* Zr₂S₃ [P2₁/m, monoclinic]: DFT (r2SCAN) reflectance (450 nm) 25 %, reflectance (550 nm) 16 %, reflectance (633 nm) 29 %, reflectance (650 nm) 35 %